Computed values

According to GGA-PBEsol, TiNiCu4Al2 [Pmmm] (+2% biaxial strain in the (010) plane) has a density of states within about 0.2 eV of the Fermi level of 0.593 states/eV per atom, an energy relative to the unstrained cell of 6.590 meV/atom and a mean in-plane stress, positive in tension of 4.166 GPa.
According to GGA-PBEsol, CrFe2ZnN [P4/mmm] (remark: doubtful) has an elastic constant C11 of 381.1 GPa, an elastic constant C12 of 72.84 GPa, a Poisson's ratio (Hill average) of 0.238 and a longitudinal speed of sound in a polycrystal of 6.976 km/s.
According to GGA-PBEsol, Cr2In2C [P63/mmc, no. 194] has a volume of 14.4 Å³ per atom.
At the HSE level, MnBiO4 [I41/amd, no. 141] (spins up-up-down-down) shows a largest spin moment on one atom of 1.843 μB and an energy relative to the parallel start of -1.524 meV per Mn atom.
At the GGA-PBEsol level, Ta2SnO6 [C2/c] (at 20 GPa) shows a hole mass (harmonic mean over directions) of 0.616 m_e.
At the MS-B86bl level, CuGeSiP3 [Cm, no. 8] shows a calculated band gap of 0.00 eV.
At the GGA-PBEsol level, TiCo [Pm-3m] (-3.6% uniaxial strain along [111]) shows a density of states within about 0.2 eV of the Fermi level of 1.198 states/eV per atom, a mean Fermi velocity of 3.201 10⁵ m/s, a spin polarisation near the Fermi level of 5.33 %, a magnetocrystalline anisotropy (positive for an easy axis) of 0.001 meV/atom, a magnetocrystalline anisotropy per volume (positive for an easy axis) of 0.019 MJ/m³ and an orbital moment of the most magnetic element of 0.024 μB.
According to GGA-PBEsol, NaMgSb [P4/nmm, no. 129] (+2% uniaxial strain along [110]) has an electron effective mass of 0.39 electron masses.